monoclinic lead dichloride in No. 11 ((100) in-plane biaxial strain of +0.5%) was studied in vdW-DF2 (remark: without LO-TO splitting), where its highest zone-center phonon equals 183 cm⁻¹.

Within r2SCAN, orthorhombic CrNbTa in No. 74 (remark: without LO-TO splitting) is found to have a highest zone-center phonon of 342 cm⁻¹.

Within r2SCAN, tetragonal Au2CoSc3 in No. 123 (remark: without LO-TO splitting) is found to have a highest zone-center phonon of 260 cm⁻¹.

tetragonal AlNi2Pd in No. 123 (P = 2.5 GPa) was studied in HSE06 (remark: without LO-TO splitting), where its highest zone-center phonon equals 301 cm⁻¹.

Within PBEsol, rhombohedral tantalum monoxide in No. 166 (P = 16 GPa) (remark: without LO-TO splitting) is found to have a highest zone-center phonon of 407 cm⁻¹.

Ti3HfC2N2 in Cmmm was studied in GFN1-xTB (tight binding) (remark: without LO-TO splitting), where its highest zone-center phonon equals 622 cm⁻¹.

cubic Ir2MgTa in No. 225 was studied in PBEsol (remark: without LO-TO splitting), where its highest zone-center phonon equals 325 cm⁻¹.

Within HSE06, cubic InY2Zn in No. 225 ((110) in-plane biaxial strain of +1%) (remark: without LO-TO splitting) is found to have a highest zone-center phonon of 153 cm⁻¹.

Within PBEsol, rhombohedral cadmium metastannate in No. 161 (remark: without LO-TO splitting) is found to have a highest zone-center phonon of 676 cm⁻¹.

Within r2SCAN+D4, tetragonal AsBrCa3Cl2 in No. 123 (fixed Ca3SbBrCl2 cell) (remark: without LO-TO splitting) is found to have a highest zone-center phonon of 205 cm⁻¹.

Within HSE06, tetragonal AgPdZr4 in No. 97 (remark: without LO-TO splitting) is found to have a highest zone-center phonon of 234 cm⁻¹.

triclinic Br6PdSe2 in No. 2 (P = 2 GPa) was studied in r2SCAN+D3(BJ) (remark: without LO-TO splitting), where its highest zone-center phonon equals 285 cm⁻¹.

monoclinic AlGa2La3Si3Sr3 in No. 5 was studied in r2SCAN (remark: without LO-TO splitting), where its highest zone-center phonon equals 325 cm⁻¹.

Within PBEsol, CdBe4S2Se3 in R3m (remark: without LO-TO splitting) is found to have a highest zone-center phonon of 630 cm⁻¹.

Within r2SCAN, tetragonal Al3NbRh2 in No. 123 ((001) in-plane biaxial strain of -2%) (remark: without LO-TO splitting) is found to have a highest zone-center phonon of 400 cm⁻¹.

cubic cadmium gallate in No. 227 (fixed ZnGa2O4 cell) was studied in HSE06 (remark: without LO-TO splitting), where its highest zone-center phonon equals 822 cm⁻¹.